Computed values

We ran HSE06 on HfSe2 (Pca21, No. 29) and found that its mass density is 8.147 g/cm³, its average nearest-neighbour interatomic distance is 2.647 Å, its lattice constant a is 6.676 Å, its cell length b is 6.363 Å, its unit-cell edge length c is 6.457 Å and its mean distance between the Se site and its first-shell neighbors is 2.742 Å. In experiments on HfSe2 (P-3m1), the density is 7.46 g/cm³.
We ran PBEsol on FrCsPtH2 (Cmcm, No. 63) and found that its mean atomic volume is 25.4 A^3/atom.
When BaSrPCl (R3m, No. 160) is calculated with r²SCAN, the calculated band gap is 1.64 eV.
When BaLaRh2Ge2 (P4mm, No. 99) is calculated with PET-OMAD-S (machine-learned potential), the stiffness matrix element C44 is 15.00 GPa, the Poisson's ratio (Hill) is 0.307, the v_L (polycrystal) is 3.620 km/s, the isotropic aggregate V_S is 1.909 km/s and the Debye temperature from elastic constants is 219.2 K.
We ran mBJ on Al4PAs3 (R3m, No. 160) (+2% equibiaxial strain in (0001), other strain components zero) and found that its calculated band gap is 2.20 eV.
When Sc2InAlN4 (Cmmm, No. 65) is calculated with PET-OMAD-S (machine-learned potential), the formation enthalpy is -1.24 eV/atom.
When CaAuP (P63/mmc) is calculated with MACE-MPA-0 (machine-learned potential), the formation enthalpy is -0.89 eV/atom.
When VP2 (P6/mmm, No. 191) is calculated with HSE06, the density of states N(E) averaged over approximately E_F ± 0.2 eV is 0.505 states/eV per atom and the average Fermi velocity is 5.818 10⁵ m/s.
When LiGeP (P3m1) is calculated with PET-MAD-S 1.6+D3(BJ) (machine-learned potential), the stiffness matrix element C44 is 14.38 GPa, the Poisson's ratio (Hill) is 0.266, the v_L (polycrystal) is 4.946 km/s, the isotropic aggregate V_S is 2.793 km/s and the Debye temperature from elastic constants is 350.6 K.
We ran LDA on Hf4Si3Ge (Pm, No. 6) (remark: doubtful: it includes the strain energy of another functional's geometry) and found that its formation enthalpy is -0.85 eV/atom.
We ran LDA on Pb3O4 (Pbam) (+1.5% uniaxial strain along [010]) and found that its calculated lowest direct bandgap is 1.541 eV.
When Ta2W4Ti (R-3m) is calculated with EAM (force field) (remark: without LO-TO splitting), the highest optical phonon frequency at Γ is 263 cm⁻¹.
When InGaBi2 (P3m1) is calculated with revTPSS (remark: doubtful: it includes the strain energy of another functional's geometry), the formation enthalpy is 0.12 eV/atom.
We ran PBEsol on Mg3Sc3Zn2Al (P-62m) and found that its formation enthalpy is -0.20 eV/atom.
We ran MS2 on zinc-blende SiGe and found that its mean atomic volume is 21.4 A^3/atom.
When Zn4As2IBr (I-4, No. 82) (-0.8% (100) biaxial strain) is calculated with r²SCAN, the min. optical phonon freq. at Γ (imag. as negative) is 31.14 cm⁻¹, the ⟨ε_∞⟩ is 6.670 and the orientationally averaged refractive index in the long-wavelength limit is 2.583.
When MgScCu (P-62m) is calculated with r²SCAN, the mass density is 3.951 g/cm³, the average nearest-neighbour interatomic distance is 2.720 Å, the lattice constant a is 7.182 Å, the unit-cell edge length c is 3.748 Å and the average Cu-site bond length (9 nearest neighbors) is 2.789 Å.
When NaLaRuH6 (F-43m, No. 216) (strained +4.5% in shear between [001] and [110]) is calculated with HISS, the calculated band gap is 4.33 eV.
When Ag2NaInI4 (P2/m, No. 10) is calculated with PBEsol (remark: doubtful), the hole eff. mass (directional harmonic avg.) is 0.338 m₀.
When HIrS2 (P3m1) is calculated with PBEsol (remark: without LO-TO splitting), the highest optical phonon frequency at Γ is 2359 cm⁻¹.
When Hf2V2CN3 (Pmm2, No. 25) is calculated with PET-OMat-S (machine-learned potential), the mean atomic volume is 10.5 A^3/atom.
When Cu2Ga2SSe3 (C2) is calculated with SevenNet-0 (machine-learned potential) (remark: without LO-TO splitting), the highest optical phonon frequency at Γ is 283 cm⁻¹.
We ran DD-RSH-CAM on MgZnSeS (Cc, No. 9) and found that its calculated band gap is 4.10 eV.
When Cd2Zn4SeS5 (P1) (+3% uniaxial strain along [001], other dimensions held) is calculated with r²SCAN, the E_strained − E_unstrained is 6.853 meV/atom and the tension-positive uniaxial stress is 3.288 GPa.
When PbZn4Se5 (Imm2, No. 44) is calculated with PBEsol, the formation enthalpy is -0.55 eV/atom.
When Hf2GaB6 (P6/mmm, No. 191) is calculated with MACE-MPA-0 (machine-learned potential), the mean atomic volume is 9.9 A^3/atom.
We ran rev-vdW-DF2 on chalcopyrite LiGaSe2 and found that its hole eff. mass (directional harmonic avg.) is 0.428 m₀.
When CdZnSe2 (R3m, No. 160) (-2% (0001) biaxial strain) is calculated with vdW-DF2, the mean atomic volume is 27.5 A^3/atom.
We ran rVV10 on rock-salt ZrN (Fm-3m) (+6.75% shear strain between [001] and [110]) (remark: without LO-TO splitting) and found that its highest optical phonon frequency at Γ is 469 cm⁻¹.
When RuCoNiAl3 (P4mm) (+1% biaxial strain in the (001) plane) is calculated with r2SCAN+rVV10, the density of states N(E) averaged over approximately E_F ± 0.2 eV is 0.358 states/eV per atom, the E_strained − E_unstrained is 2.674 meV/atom and the average in-plane stress (tensile positive) is 3.539 GPa.
We ran mBEEF on AgPdIn2Bi2 (F222, No. 22) and found that its calculated band gap is 0.00 eV.
When Lu4Si3GeO14 (Pm, No. 6) is calculated with r²SCAN, the calculated lowest direct bandgap is 5.135 eV.